DFT results

Compound  Space group  Case  Functional  Remark  Defect formation enthalpy ΔHf [eV]
Pd2Al3  C2/m  neutral Al vacancy (11-fold site), under -1.5% of biaxial strain in the (11-20) plane, 30-atom cell, Al-rich  PET-OMat-S (machine-learned potential)  -  2.13
Hf4C3N  Pm-3m  neutral Hf vacancy (next to 4 C and 2 N), 32-atom cell, from the pure elements  DFT-PBE  -  6.58
orthorhombic CrMoCN  Pmm2  neutral chromium monovacancy, 32-atom cell, from the pure elements  DFT-PBE  -  2.78
monoclinic ordered Ga₀.₅Al₀.₅N  Cm  neutral copper interstitial defect, 36-atom cell, from the pure elements  PET-OMat-S (machine-learned potential)  -  5.07
orthorhombic ordered Ta₀.₅Nb₀.₅N  Imm2  neutral niobium monovacancy, 32-atom cell, from the pure elements  DFT (LDA)  -  4.00
trigonal ordered W₀.₅Mo₀.₅Al₅  P312  neutral aluminum monovacancy (site 3 of 5), 36-atom cell, from the pure elements  SCAN  doubtful: it includes the strain energy of another functional's geometry  2.12
CdCr₂S₄ thiospinel  -  neutral sulfur monovacancy, 28-atom cell, from the pure elements  DFT-r2SCAN  -  3.24
Mg2PCl  P3m1  neutral Mg vacancy (4-fold site), 36-atom cell, from the pure elements  DFT-PBE  -  3.27
trigonal ordered Sn₀.₀₆₂₅Ge₀.₉₃₇₅  P3m1  neutral germanium monovacancy (site 6 of 15), 48-atom cell, Sn-rich  DFT-PBE  doubtful: it includes the strain energy of another functional's geometry  1.88
gamma-Ge3N4  Fd-3m  neutral Ge vacancy (6-fold site), 28-atom cell, Ge-rich  MACE-MPA-0 (machine-learned potential)  -  6.32
rhombohedral Ti₂CN  R-3m  neutral titanium monovacancy (next to 3 C and 3 N), 32-atom cell, from the pure elements  PET-OMat-S (machine-learned potential)  -  5.73
tetragonal ordered Si₀.₅Ge₀.₅C  P-4m2  neutral germanium on the carbon site (next to 2 Ge and 2 Si), 32-atom cell, from the pure elements  PBEsol+D3(BJ)  doubtful: it includes the strain energy of another functional's geometry  3.50
monoclinic ordered Mg₀.₅Cd₀.₂₅Zn₀.₂₅Te  Pm  neutral tellurium on the magnesium site (site 1 of 2), 32-atom cell, from the pure elements  MACE-MPA-0+D3(BJ) (machine-learned potential)  -  2.98
TiTaSi2  P-6m2  neutral Ta vacancy, 36-atom cell, from the pure elements  PET-MAD-S 1.6 (machine-learned potential)  -  2.27
In3P2As  C222  neutral In interstitial, 24-atom cell, from the pure elements  MACE-MPA-0 (machine-learned potential)  -  2.53
rhombohedral ordered Ge₀.₂Si₀.₈  R-3m  neutral silicon monovacancy (site 2 of 4), 30-atom cell, Ge-rich  PET-MAD-S 1.6 (machine-learned potential)  -  3.92
Pt2Ge  P31m  neutral Pt vacancy (10-fold site), 27-atom cell, Ge-rich  DFT (LDA)  doubtful: it includes the strain energy of another functional's geometry  0.03
YGa3  P63/mmc  neutral Ga vacancy, 24-atom cell, Ga-rich  DFT-PBEsol  -  1.39
orthorhombic LiSi₂N₃  Cmc2₁  neutral silicon monovacancy, 36-atom cell, from the pure elements  PET-OMat-S (machine-learned potential)  -  11.03
tetragonal Y₂Pd₂Pb  P4/mbm  neutral native palladium interstitial, 30-atom cell, from the pure elements  DFT-PBEsol  -  0.63
hexagonal TaWN₂  P-6m2  neutral tungsten monovacancy, 36-atom cell, from the pure elements  PET-MAD-S 1.6 (machine-learned potential)  -  -2.65
rhombohedral ordered MgGe₀.₅Si₀.₅O₃  R3  neutral germanium on the magnesium site (site 1 of 2), 40-atom cell, from the pure elements  MS2  doubtful: it includes the strain energy of another functional's geometry  5.36
zinc-blende ZnS  F-43m  neutral sulfur monovacancy, 32-atom cell, Zn-rich  DFT (LDA)  doubtful: it includes the strain energy of another functional's geometry  2.70
Hf4ZrN5  Cm  neutral Hf vacancy (site 3 of 4), 30-atom cell, from the pure elements  DFT-PBEsol  -  3.31
Al2InGa3Sb6  Cm  neutral Sb-on-Ga antisite (site 2 of 2), 36-atom cell, from the pure elements  MACE-MPA-0 (machine-learned potential)  -  1.04
orthorhombic HfTa₂NbC₄  Cmmm  neutral tantalum on the niobium site, 32-atom cell, from the pure elements  revPBE  doubtful: it includes the strain energy of another functional's geometry  -0.16
orthorhombic WO₃  Cmmm  neutral copper interstitial defect, under +0.75% of biaxial strain in the (110) plane, 32-atom cell, W-rich  DFT-PBE  doubtful: it includes the strain energy of another functional's geometry  0.97
orthorhombic YSc₃In₂N₆  Pmm2  neutral scandium monovacancy (site 3 of 3), 24-atom cell, from the pure elements  SevenNet-l3i5+D3(BJ) (machine-learned potential)  -  7.53
trigonal In₄GaAlN₆  P3m1  neutral indium monovacancy (site 3 of 4), 36-atom cell, from the pure elements  DFT-PBEsol  doubtful  6.20
β-Si3N4  P63/m  neutral N vacancy (site 1 of 2), 42-atom cell, N-rich  PET-OMat-S (machine-learned potential)  -  4.64
hexagonal ZnTiO₃  -  neutral oxygen monovacancy, 40-atom cell, from the pure elements  SevenNet-0 (machine-learned potential)  -  5.09
cubic ordered InSb₀.₇₅As₀.₂₅  P-43m  neutral antimony on the arsenic site, 32-atom cell, from the pure elements  DFT-PBE  -  0.12